Calculated properties

With DFT-r2SCAN, we obtain for Ca2Mg3Pt2 (space group C2/m) an ε_2^inter(0.5 eV) of 65, an ε_2^inter(0.75 eV) of 38, an ε_2^inter(1 eV) of 33, an ε_2^inter(1.25 eV) of 30, an ε_2^inter(1.5 eV) of 22 and an ε_2^inter(2 eV) of 9.2.
Calculations on Mg2IrAl3 (space group No. 194) with DFT-r2SCAN yield an ε_2^inter(3 eV) of 15 and an ε_2^inter(5 eV) of 8.7.
With DFT-r2SCAN, we obtain for Sr2ScSnO6 (space group Fm-3m) an ε_2^inter(3 eV) of 0.01 and an ε_2^inter(5 eV) of 0.00.
With DFT-r2SCAN, we obtain for Ca2RhPd3Sb4 (space group No. 115) an ε_2^inter(3 eV) of 8.2 and an ε_2^inter(5 eV) of 7.6.
Calculations on HfTe (space group P-6m2) with DFT-r2SCAN yield an ε_2^inter(0.5 eV) of 23, an ε_2^inter(0.75 eV) of 19, an ε_2^inter(1 eV) of 18, an ε_2^inter(1.25 eV) of 20, an ε_2^inter(1.5 eV) of 24 and an ε_2^inter(2 eV) of 16.
With DFT-r2SCAN, we obtain for MgNiCu (space group No. 74) an ε_2^inter(3 eV) of 9.4 and an ε_2^inter(5 eV) of 5.4.
With DFT-r2SCAN, we obtain for ZrRuRhIn (space group No. 216) an ε_2^inter(0.5 eV) of 40, an ε_2^inter(0.75 eV) of 35, an ε_2^inter(1 eV) of 32, an ε_2^inter(1.25 eV) of 31, an ε_2^inter(1.5 eV) of 30 and an ε_2^inter(2 eV) of 18.
Calculations on Ti3Pd3GeSi2 (space group P-62m) with DFT-r2SCAN yield an ε_2^inter(3 eV) of 12 and an ε_2^inter(5 eV) of 8.9.